## BaAuGe2(100) (Cmcm), d_slab = 11.8 Å
PBEsol results
density of states N(E) averaged over approximately EF ± 0.2 eV: 0.539 states/eV per atom